bulk InP (F-43m) in which 3.7% of the indium sites are occupied by tin (impurity density 7.3×10²⁰ cm⁻³), periodic array of neutral dopants, at the undoped r2SCAN+rVV10 lattice, no spin-orbit coupling; LAK on r2SCAN geometries (remark: not checked against measurements; its carriers are neither clearly free nor bound); zone-folding-corrected conduction-band group velocity relative to the undoped band's, at the Fermi level that one electron per dopant would give: 0.98; spectral weight of the unfolded conduction band at the level corresponding to one electron per dopant: 89 %; Sn character of the conduction band at the Fermi level corresponding to one electron per dopant: 11 %; projected weight of the undoped conduction band on the atom to be replaced, at the level one electron per dopant would reach: 2.3 %